Relaxed structures from a DFT study of a Si dangling bond (backed by three O) near the interface of SiO2 on Si(001)

They can include metastable forms and reference structures, such as a clean host or a free molecule. Learned potentials proposed many of the starting structures, and made any amorphous part.

A reaction's end (H8NO86Si166, net moment 1 μB), relaxed in r2SCAN:
261
Lattice="12.1738 0 0 0 12.1738 0 -0.3008 0.1299 29.8115" pbc="T T T"
O 0.973 8.329 0.017
O 5.978 6.071 0.117
Si 9.366 11.253 0.12
O 3.816 1.392 0.225
Si 2.467 8.954 0.419
O 10.423 10.092 0.487
Si 2.266 0.925 0.553
Si 11.735 7.679 0.649
Si 7.121 10.569 0.639
Si 5.295 1.924 0.711
Si 11.913 3.913 0.744
Si 4.489 5.553 0.653
Si 7.465 6.618 0.687
Si 9.565 3.286 0.906
O 9.884 0.306 1.025
Si 2.328 10.985 1.697
Si 3.524 7.343 1.837
Si 6.119 0.082 1.936
Si 7.208 8.592 1.944
Si 10.912 9.437 1.934
Si 1.12 2.437 1.96
Si 8.418 4.967 2.05
Si 12.107 5.87 1.999
Si 4.826 3.738 2.085
Si 9.667 1.397 2.231
Si 0.517 10.422 3.177
Si 4.178 11.564 3.161
Si 2.922 3.144 3.329
Si 1.77 6.645 3.274
Si 5.33 8.014 3.254
Si 9.044 9.098 3.342
Si 7.808 0.693 3.447
Si 6.647 4.287 3.425
Si 10.251 5.558 3.401
Si 11.586 1.787 3.462
Si 3.547 1.224 4.577
Si 1.126 8.554 4.556
Si 4.754 9.808 4.643
Si 10.878 3.682 4.708
Si 2.367 4.921 4.737
Si 5.995 6.183 4.656
Si 8.444 10.965 4.683
Si -0.047 12.114 4.737
Si 7.207 2.485 4.803
Si 9.654 7.348 4.773
Si 1.781 0.614 6.033
Si 5.332 1.839 6.035
Si 11.523 7.976 6.033
Si 2.93 9.162 5.987
Si 6.596 10.374 6.026
Si 9.066 3.077 6.094
Si 0.522 4.311 6.062
Si 4.203 5.534 6.054
Si 7.802 6.741 6.073
Si 10.262 11.562 6.061
Si 9.668 1.233 7.413
Si 1.142 2.459 7.384
Si 4.775 3.682 7.397
Si 8.428 4.909 7.428
Si -0.074 6.141 7.406
Si 3.565 7.36 7.393
Si 7.204 8.565 7.424
Si 10.878 9.761 7.433
Si 2.357 10.971 7.396
Si 5.984 12.2 7.394
Si 7.82 0.644 8.749
Si 11.492 1.862 8.759
Si 2.955 3.084 8.755
Si 6.598 4.278 8.773
Si 10.268 5.528 8.764
Si 1.751 6.732 8.763
Si 5.386 7.946 8.782
Si 9.04 9.15 8.787
Si 0.528 10.4 8.773
Si 4.171 11.579 8.764
Si -0.079 0.058 10.134
Si 3.559 1.252 10.108
Si 7.229 2.465 10.129
Si 10.892 3.698 10.122
Si 2.368 4.905 10.128
Si 5.982 6.1 10.146
Si 1.119 8.555 10.109
Si 4.782 9.771 10.134
Si 8.43 11.002 10.116
Si 9.633 7.311 10.152
Si 1.742 0.667 11.499
Si 5.388 1.852 11.463
Si 9.056 3.11 11.483
Si 0.561 4.283 11.488
Si 4.165 5.502 11.535
Si 7.809 6.686 11.524
Si 11.474 7.934 11.476
Si 2.943 9.144 11.46
Si 6.606 10.401 11.48
Si 10.253 11.631 11.472
Si 5.992 0.055 12.846
Si 9.671 1.303 12.837
Si -0.041 6.107 12.827
Si 7.183 8.554 12.809
Si 10.825 9.774 12.788
Si 2.327 10.968 12.787
Si 1.181 2.491 12.908
Si 4.803 3.645 12.866
Si 8.436 4.873 12.935
Si 3.527 7.354 12.871
Si 8.985 9.203 14.144
Si 0.493 10.335 14.11
Si 7.823 0.753 14.182
Si 11.486 1.912 14.225
Si 10.345 5.523 14.203
Si 5.367 7.985 14.188
Si 4.136 11.558 14.151
Si 3.046 3.02 14.303
Si 6.571 4.233 14.302
Si 1.731 6.701 14.265
Si -0.109 12.167 15.438
Si 5.968 6.171 15.517
Si 9.714 7.408 15.466
Si 8.363 11.071 15.461
Si 3.591 1.111 15.645
Si 10.908 3.721 15.647
Si 2.502 4.898 15.62
Si 1.045 8.55 15.572
Si 4.77 9.79 15.573
Si 7.142 2.396 15.77
Si 7.934 6.597 16.681
Si 10.275 11.445 16.745
Si 1.773 0.117 16.817
Si 2.823 9.354 16.833
Si 6.435 10.935 16.806
Si 8.88 3.558 16.909
Si 0.669 4.329 16.928
Si 11.252 8.47 16.913
Si 5.531 1.056 17.028
Si 4.3 5.574 17.048
O 8.277 5.067 17.156
O 10.741 9.968 17.286
O 2.301 10.824 17.323
O 0.395 5.784 17.609
H 4.794 4.345 17.74
H 10.031 0.157 17.915
O 7.838 7.627 17.945
O 1.279 0.756 18.24
O 1.013 3.342 18.183
O 3.055 8.414 18.168
O 6.885 10.167 18.201
O 9.229 3.107 18.448
O 11.362 7.854 18.426
Si 4.134 7.308 18.683
Si 7.02 8.684 18.846
Si 11.704 6.342 18.852
O 10.353 5.48 18.981
O 5.525 8.089 18.989
Si 1.579 2.112 19.06
Si 4.584 1.363 19.226
O 3.188 2.236 19.243
Si 9.661 4.163 19.61
H 1.473 11.156 19.737
O 4.264 12.043 19.804
O 5.606 2.142 20.215
O 0.4 6.286 20.194
O 3.706 6.739 20.172
O 7.821 8.823 20.239
O 8.391 4.657 20.449
O 0.78 2.01 20.463
O 10.76 3.451 20.52
N 1.963 10.806 20.541
O 6.064 5.745 20.819
H 1.51 10.028 20.995
O 10.579 0.9 21.127
O 7.995 1.489 21.081
H 2.422 7.871 21.106
O 8.711 11.16 21.131
Si 3.436 11.382 21.064
Si 11.53 2.22 21.197
Si 4.705 6.382 21.426
Si 6.546 2.04 21.527
Si 7.262 4.94 21.544
Si 8.13 9.711 21.557
Si 9.105 0.458 21.651
Si 0.53 6.904 21.677
O 1.704 8.015 21.738
O 4.242 10.157 21.755
H 11.757 10.72 21.98
O 6.72 3.531 22.134
O 11.324 7.625 22.08
O 3.349 0.381 22.193
O 5.061 7.73 22.23
O 4.005 5.267 22.36
O 6.75 9.825 22.376
O 9.225 9.05 22.522
Si 5.252 9.286 22.637
O 5.871 1.081 22.653
O 11.767 2.654 22.737
O 0.797 5.649 22.657
O 7.773 5.85 22.783
Si 4.336 1.139 23.207
O 3.912 2.696 23.178
O 9.97 4.584 23.222
Si 10.4 8.237 23.243
O 9.029 0.547 23.267
Si 3.885 4.237 23.605
Si 10.995 3.514 23.871
Si 8.95 5.659 23.879
O 9.729 7.049 24.125
Si 1.083 5.294 24.201
O 11.304 9.137 24.248
O 4.995 9.437 24.238
O 2.465 4.494 24.322
O 11.29 0.236 24.477
Si 9.841 0.937 24.599
O 4.242 0.453 24.68
O 5.054 4.511 24.701
O 10.089 2.525 24.768
O -0.091 4.318 24.758
O 1.139 6.664 25.041
O 1.694 11.99 24.97
O 4.807 7.05 25.154
O 8.382 5.115 25.281
Si 5.442 8.499 25.484
O 7.07 8.477 25.631
Si 0.22 12.158 25.617
Si 3.088 12.271 25.76
O 9.049 0.442 25.895
Si 4.949 5.617 25.88
Si 11.186 9.375 25.856
O 9.592 9.424 26.111
O -0.242 10.751 26.317
Si 1.123 7.371 26.493
O 2.269 8.514 26.515
O 0.315 1.318 26.575
Si 8.078 9.26 26.638
O 2.911 1.386 26.738
O 11.871 8.133 26.66
O 3.32 10.997 26.724
Si 7.75 5.074 26.76
O 3.678 5.246 26.787
O 6.28 5.744 26.776
O 7.455 10.745 26.828
O 4.826 8.963 26.913
O 7.462 3.55 27.196
Si 8.273 12.093 27.19
Si 3.328 9.477 27.267
Si 1.561 1.922 27.466
O 1.753 3.542 27.629
O 1.384 6.201 27.603
O 7.264 1.032 27.767
Si 2.477 5 27.828
O 8.736 5.875 27.772
O 8.179 8.475 28.045
Si 7.284 2.513 28.414
O 9.324 11.733 28.366
Si 8.743 7.15 28.808
O 1.274 1.204 28.894
O 3.015 9.394 28.856
H -0.16 4.284 29.147
H 6.029 10.483 29.209
O 5.891 2.613 29.253
O 3.158 5.152 29.293
O 10.273 7.418 29.338
O 8.56 2.791 29.361

A reaction's end (H8NO86Si166, net moment 1 μB), relaxed in HSE06:
261
Lattice="12.1738 0 0 0 12.1738 0 -0.3008 0.1299 29.8115" pbc="T T T"
O 0.977 8.335 0.025
O 5.989 6.085 0.123
Si 9.368 11.263 0.14
O 3.824 1.385 0.235
Si 2.466 8.958 0.44
O 10.436 10.121 0.517
Si 2.276 0.927 0.575
Si 5.302 1.92 0.718
Si 4.503 5.565 0.658
Si 7.47 6.628 0.706
Si 11.734 7.692 0.658
Si 7.129 10.575 0.662
Si 11.913 3.914 0.77
Si 9.567 3.303 0.929
O 9.868 0.345 1.004
Si 2.33 10.987 1.714
Si 3.527 7.344 1.846
Si 6.12 0.084 1.952
Si 1.126 2.438 1.976
Si 12.106 5.88 2.004
Si 7.211 8.598 1.96
Si 10.919 9.443 1.953
Si 4.831 3.741 2.08
Si 8.421 4.979 2.067
Si 9.663 1.406 2.237
Si 0.524 10.42 3.192
Si 4.181 11.562 3.17
Si 2.93 3.145 3.33
Si 1.77 6.644 3.276
Si 5.331 8.013 3.261
Si 6.647 4.289 3.429
Si 10.257 5.563 3.411
Si 9.048 9.096 3.354
Si 7.812 0.692 3.456
Si 11.587 1.782 3.464
Si 3.551 1.224 4.577
Si 1.132 8.549 4.561
Si 4.756 9.806 4.65
Si 10.883 3.679 4.705
Si 2.369 4.919 4.737
Si 5.995 6.183 4.659
Si 8.446 10.963 4.689
Si -0.046 12.112 4.743
Si 7.208 2.486 4.806
Si 9.656 7.347 4.782
Si 1.784 0.613 6.029
Si 5.335 1.835 6.034
Si 11.528 7.974 6.034
Si 2.934 9.156 5.988
Si 6.598 10.368 6.027
Si 9.069 3.076 6.09
Si 0.525 4.305 6.058
Si 4.204 5.531 6.052
Si 7.802 6.736 6.074
Si 10.263 11.558 6.063
Si 9.668 1.231 7.406
Si 1.144 2.455 7.377
Si 4.777 3.677 7.387
Si 8.43 4.904 7.421
Si -0.073 6.135 7.397
Si 3.567 7.353 7.386
Si 7.204 8.559 7.418
Si 10.88 9.756 7.43
Si 2.358 10.967 7.385
Si 5.988 12.196 7.386
Si 7.823 0.637 8.741
Si 11.493 1.859 8.749
Si 2.957 3.077 8.745
Si 4.172 11.572 8.75
Si 6.599 4.27 8.761
Si 10.271 5.521 8.755
Si 1.75 6.724 8.751
Si 5.387 7.934 8.772
Si 9.041 9.142 8.777
Si 0.532 10.395 8.763
Si -0.077 0.053 10.119
Si 3.56 1.242 10.095
Si 7.23 2.457 10.118
Si 10.894 3.692 10.11
Si 2.366 4.897 10.114
Si 5.982 6.088 10.136
Si 9.633 7.302 10.139
Si 1.118 8.546 10.093
Si 4.781 9.762 10.117
Si 8.434 10.994 10.103
Si 5.389 1.84 11.444
Si 2.944 9.133 11.438
Si 1.743 0.66 11.479
Si 9.06 3.098 11.464
Si 0.563 4.271 11.471
Si 4.164 5.488 11.517
Si 7.809 6.672 11.506
Si 11.475 7.922 11.455
Si 6.607 10.39 11.456
Si 10.257 11.621 11.452
Si 9.679 1.289 12.814
Si 4.794 3.629 12.84
Si -0.04 6.098 12.803
Si 3.525 7.34 12.845
Si 7.179 8.543 12.778
Si 10.829 9.762 12.765
Si 2.324 10.956 12.759
Si 5.996 12.216 12.818
Si 1.179 2.478 12.891
Si 8.44 4.859 12.912
Si 8.983 9.189 14.11
Si 0.498 10.319 14.09
Si 4.136 11.544 14.115
Si 7.828 0.734 14.153
Si 11.492 1.889 14.212
Si 10.35 5.506 14.18
Si 1.732 6.687 14.244
Si 5.363 7.974 14.156
Si 3.041 3 14.289
Si 6.564 4.219 14.264
Si 9.713 7.396 15.428
Si 8.371 11.054 15.429
Si -0.107 12.14 15.425
Si 5.972 6.159 15.474
Si 4.764 9.784 15.539
Si 3.578 1.079 15.619
Si 10.907 3.701 15.621
Si 2.495 4.886 15.596
Si 1.048 8.535 15.551
Si 7.142 2.384 15.722
Si 7.935 6.58 16.637
Si 10.276 11.417 16.721
Si 2.83 9.34 16.808
Si 6.437 10.915 16.757
Si 1.775 12.241 16.802
Si 8.867 3.547 16.861
Si 0.668 4.296 16.898
Si 11.247 8.456 16.87
Si 5.539 1.027 16.959
Si 4.305 5.568 16.999
O 8.268 5.052 17.125
O 10.749 9.949 17.283
O 2.292 10.783 17.409
O 0.388 5.73 17.619
H 4.794 4.37 17.745
H 10.03 0.124 17.896
O 7.834 7.609 17.908
O 1.3 0.708 18.242
O 1.035 3.304 18.159
O 3.085 8.435 18.181
O 6.867 10.149 18.166
O 9.19 3.086 18.409
O 11.355 7.825 18.384
Si 4.159 7.295 18.636
Si 11.662 6.313 18.811
Si 7.031 8.671 18.8
O 10.309 5.463 18.95
Si 1.59 2.08 19.024
O 5.544 8.066 18.995
Si 4.62 1.36 19.15
O 3.198 2.179 19.248
H 1.976 10.755 19.459
Si 9.643 4.131 19.559
O 4.315 12.024 19.798
O 3.718 6.724 20.135
O 5.632 2.103 20.173
O 0.31 6.261 20.186
O 7.849 8.831 20.189
O 0.788 1.933 20.438
O 10.773 3.406 20.43
O 8.407 4.597 20.463
N 1.964 10.833 20.488
H 1.212 11.481 20.718
O 6.087 5.719 20.792
H 2.444 7.762 20.931
H 1.732 9.898 20.878
O 10.597 0.876 21.146
O 7.992 1.455 21.108
O 8.742 11.148 21.145
Si 3.59 11.414 21.09
Si 11.534 2.212 21.156
Si 4.722 6.348 21.374
O 1.692 8.124 21.43
Si 6.538 2.018 21.504
Si 7.269 4.906 21.533
Si 8.132 9.699 21.517
Si 0.514 7 21.59
Si 9.119 0.444 21.672
O 4.221 10.093 21.708
O 11.363 7.781 22.033
O 6.696 3.504 22.113
O 3.312 0.341 22.215
O 5.059 7.693 22.197
O 4.013 5.234 22.297
O 6.725 9.825 22.294
O 9.182 9.03 22.522
O 5.815 1.063 22.612
O 0.869 5.83 22.632
Si 5.268 9.233 22.61
O 11.787 2.685 22.679
O 7.761 5.815 22.779
Si 4.312 1.152 23.226
O 3.867 2.69 23.167
O 9.945 4.553 23.178
Si 10.394 8.259 23.224
O 9.055 0.545 23.284
Si 3.871 4.245 23.569
Si 11.012 3.53 23.823
Si 8.955 5.638 23.857
O 9.773 7.014 24.048
Si 1.096 5.377 24.157
O 11.274 9.163 24.241
O 5.006 9.412 24.196
O 2.45 4.531 24.254
O 11.325 0.246 24.472
Si 9.878 0.946 24.61
O 4.224 0.456 24.681
O 10.149 2.531 24.744
O -0.09 4.395 24.661
O 5.036 4.521 24.657
O 1.173 6.705 25.044
O 1.701 11.98 24.989
O 4.803 7.055 25.15
O 8.417 5.127 25.278
Si 5.439 8.502 25.48
O 7.06 8.505 25.632
Si 0.227 12.158 25.638
Si 3.085 12.28 25.789
O 9.099 0.462 25.911
Si 4.945 5.611 25.857
Si 11.174 9.376 25.858
O 9.585 9.404 26.11
O -0.256 10.752 26.314
Si 1.134 7.39 26.505
O 2.262 8.546 26.531
O 0.329 1.313 26.591
O 11.873 8.136 26.641
Si 8.072 9.276 26.649
O 2.913 1.403 26.74
O 6.287 5.735 26.725
O 3.329 11.013 26.747
Si 7.764 5.086 26.756
O 3.678 5.224 26.753
O 7.478 10.774 26.805
O 4.814 8.983 26.891
O 7.473 3.569 27.201
Si 8.302 12.11 27.2
Si 3.327 9.492 27.293
Si 1.568 1.931 27.49
O 1.759 3.551 27.63
O 1.405 6.207 27.589
O 7.303 1.061 27.753
Si 2.494 5.005 27.825
O 8.725 5.911 27.761
O 8.163 8.49 28.049
Si 7.299 2.531 28.426
O 9.329 11.72 28.377
Si 8.739 7.17 28.82
O 1.29 1.21 28.906
O 3.022 9.399 28.872
H -0.167 4.273 29.169
H 6.05 10.494 29.224
O 5.901 2.594 29.25
O 3.189 5.175 29.27
O 10.268 7.445 29.338
O 8.564 2.834 29.369

A reaction's end (H8NO86Si166, net moment 1 μB), relaxed in HSE06:
261
Lattice="12.1738 0 0 0 12.1738 0 -0.3008 0.1299 29.8115" pbc="T T T"
O 0.97 8.328 0.035
O 5.983 6.078 0.132
Si 9.373 11.262 0.128
O 3.823 1.376 0.251
Si 2.463 8.955 0.418
O 10.435 10.113 0.508
Si 2.272 0.92 0.567
Si 4.493 5.556 0.649
Si 5.302 1.915 0.72
Si 7.468 6.621 0.698
Si 11.73 7.683 0.658
Si 7.132 10.57 0.652
Si 11.912 3.912 0.766
Si 9.566 3.294 0.927
O 9.872 0.326 1.023
Si 2.331 10.981 1.705
Si 3.524 7.343 1.834
Si 6.123 0.076 1.948
Si 10.915 9.44 1.944
Si 1.122 2.434 1.97
Si 12.106 5.874 2.008
Si 7.211 8.594 1.953
Si 4.828 3.738 2.079
Si 8.419 4.974 2.063
Si 9.664 1.4 2.24
Si 0.524 10.417 3.184
Si 4.181 11.559 3.163
Si 2.926 3.144 3.327
Si 1.773 6.645 3.273
Si 5.329 8.013 3.252
Si 9.046 9.096 3.348
Si 6.645 4.287 3.425
Si 10.254 5.56 3.408
Si 7.81 0.69 3.454
Si 11.588 1.781 3.463
Si 3.55 1.222 4.57
Si 1.131 8.55 4.556
Si 4.755 9.804 4.642
Si 10.88 3.679 4.702
Si 2.37 4.92 4.732
Si 5.994 6.183 4.651
Si 8.445 10.962 4.684
Si -0.045 12.11 4.737
Si 7.206 2.485 4.801
Si 9.656 7.348 4.776
Si 1.784 0.613 6.025
Si 5.332 1.837 6.028
Si 4.205 5.533 6.047
Si 11.527 7.975 6.029
Si 2.933 9.159 5.983
Si 6.597 10.37 6.021
Si 9.067 3.076 6.085
Si 0.524 4.309 6.052
Si 7.801 6.74 6.066
Si 10.263 11.559 6.057
Si 9.669 1.232 7.401
Si 1.143 2.458 7.371
Si 4.776 3.679 7.384
Si 8.429 4.907 7.415
Si -0.072 6.137 7.394
Si 3.567 7.357 7.383
Si 7.204 8.562 7.415
Si 10.88 9.758 7.425
Si 2.358 10.969 7.385
Si 5.985 12.198 7.382
Si 7.821 0.642 8.733
Si 11.493 1.861 8.742
Si 2.956 3.082 8.739
Si 10.27 5.526 8.748
Si 1.752 6.729 8.748
Si 4.171 11.577 8.749
Si 6.599 4.275 8.756
Si 5.387 7.942 8.769
Si 9.042 9.147 8.773
Si 0.53 10.399 8.759
Si -0.078 0.059 10.114
Si 3.559 1.25 10.089
Si 7.23 2.463 10.109
Si 10.893 3.696 10.101
Si 2.369 4.902 10.108
Si 5.984 6.095 10.127
Si 9.634 7.307 10.132
Si 1.12 8.552 10.088
Si 4.783 9.77 10.114
Si 8.432 11 10.096
Si 5.389 1.85 11.439
Si 2.944 9.142 11.435
Si 10.254 11.631 11.448
Si 1.742 0.667 11.475
Si 9.057 3.107 11.458
Si 0.563 4.279 11.464
Si 4.166 5.498 11.511
Si 7.81 6.68 11.5
Si 11.475 7.931 11.451
Si 6.608 10.4 11.455
Si 9.672 1.301 12.81
Si 4.801 3.642 12.84
Si -0.04 6.104 12.797
Si 3.528 7.351 12.84
Si 7.184 8.551 12.776
Si 10.827 9.772 12.757
Si 2.326 10.966 12.756
Si 5.994 12.228 12.818
Si 1.181 2.488 12.883
Si 8.436 4.867 12.909
Si 5.368 7.983 14.149
Si 8.985 9.203 14.106
Si 0.495 10.33 14.077
Si 4.136 11.559 14.112
Si 7.824 0.753 14.153
Si 11.486 1.907 14.196
Si 10.346 5.517 14.17
Si 1.732 6.697 14.23
Si 3.045 3.018 14.276
Si 6.569 4.228 14.271
Si 9.714 7.407 15.42
Si 8.366 11.069 15.424
Si -0.108 12.16 15.403
Si 5.967 6.17 15.477
Si 1.049 8.544 15.534
Si 4.771 9.791 15.524
Si 3.591 1.105 15.609
Si 10.908 3.717 15.615
Si 2.499 4.9 15.588
Si 7.136 2.393 15.739
Si 7.934 6.601 16.635
Si 10.28 11.431 16.708
Si 1.776 0.105 16.779
Si 2.832 9.348 16.789
Si 6.433 10.933 16.757
Si 8.874 3.561 16.871
Si 0.671 4.318 16.897
Si 11.255 8.457 16.867
Si 5.526 1.046 16.993
Si 4.303 5.57 17.006
O 8.277 5.07 17.101
O 10.746 9.954 17.236
O 2.309 10.815 17.275
O 0.391 5.758 17.598
H 4.793 4.337 17.689
H 10.037 0.136 17.883
O 7.842 7.635 17.893
O 1.033 3.314 18.129
O 3.078 8.404 18.116
O 6.872 10.161 18.149
O 1.285 0.739 18.202
O 9.207 3.115 18.412
O 11.357 7.837 18.375
Si 4.148 7.3 18.643
Si 11.69 6.332 18.823
Si 7.024 8.685 18.798
O 5.539 8.073 18.948
Si 1.581 2.092 19.023
O 10.339 5.476 18.955
Si 4.586 1.342 19.203
O 3.188 2.209 19.217
Si 9.649 4.159 19.578
H 1.498 11.141 19.721
O 4.275 12.032 19.797
O 3.722 6.733 20.132
O 5.615 2.118 20.184
O 0.369 6.288 20.173
O 7.827 8.838 20.187
O 0.766 2 20.415
O 8.393 4.651 20.435
O 10.749 3.432 20.472
N 1.981 10.793 20.528
O 6.077 5.751 20.807
H 1.535 10.011 20.977
O 10.569 0.894 21.109
O 7.987 1.468 21.085
H 2.417 7.84 21.055
O 8.712 11.151 21.13
Si 3.446 11.375 21.058
Si 11.521 2.212 21.158
Si 4.707 6.376 21.395
Si 6.537 2.026 21.508
Si 7.262 4.928 21.528
Si 8.129 9.697 21.523
Si 9.104 0.447 21.648
Si 0.522 6.908 21.648
O 1.701 8.012 21.678
O 4.252 10.161 21.761
H 11.734 10.694 21.931
O 6.709 3.52 22.097
O 11.331 7.632 22.075
O 3.348 0.376 22.184
O 5.038 7.719 22.212
O 4.008 5.251 22.315
O 6.752 9.789 22.343
O 9.22 9.024 22.481
O 5.857 1.084 22.642
O 0.804 5.661 22.63
Si 5.254 9.269 22.625
O 11.761 2.654 22.694
O 7.77 5.814 22.782
Si 4.325 1.14 23.198
O 3.902 2.694 23.168
O 9.975 4.578 23.213
Si 10.388 8.228 23.226
O 9.045 0.536 23.263
Si 3.888 4.239 23.573
Si 11.005 3.507 23.841
Si 8.951 5.642 23.872
O 9.716 7.039 24.099
Si 1.089 5.298 24.169
O 11.272 9.134 24.239
O 5.016 9.417 24.226
O 2.474 4.511 24.288
O 11.297 0.236 24.487
Si 9.85 0.934 24.596
O 4.229 0.459 24.674
O 10.106 2.52 24.744
O -0.073 4.307 24.717
O 5.055 4.523 24.663
O 1.139 6.659 25.02
O 1.691 11.989 24.974
O 4.807 7.049 25.171
O 8.404 5.106 25.284
Si 5.444 8.498 25.489
Si 0.221 12.147 25.627
O 7.067 8.484 25.654
Si 11.182 9.361 25.848
Si 3.085 12.271 25.759
O 9.056 0.452 25.895
Si 4.953 5.602 25.864
O 9.595 9.406 26.128
O -0.243 10.735 26.306
Si 1.131 7.36 26.473
O 2.27 8.507 26.508
O 0.321 1.296 26.597
O 11.879 8.12 26.638
O 2.912 1.378 26.744
Si 8.082 9.262 26.654
O 3.311 10.994 26.717
Si 7.76 5.069 26.758
O 3.693 5.204 26.771
O 6.287 5.721 26.752
O 7.474 10.753 26.835
O 4.817 8.972 26.907
O 7.477 3.551 27.211
Si 8.291 12.1 27.195
Si 3.319 9.477 27.262
Si 1.567 1.911 27.477
O 1.76 3.531 27.638
O 1.404 6.186 27.573
O 7.289 1.04 27.776
Si 2.492 4.987 27.815
O 8.728 5.886 27.772
O 8.176 8.48 28.061
Si 7.296 2.516 28.427
O 9.334 11.735 28.374
Si 8.741 7.152 28.813
O 2.999 9.396 28.849
O 1.288 1.203 28.908
H -0.166 4.277 29.167
H 6.04 10.485 29.225
O 5.902 2.594 29.263
O 3.172 5.165 29.277
O 8.559 2.812 29.381
O 10.267 7.419 29.352
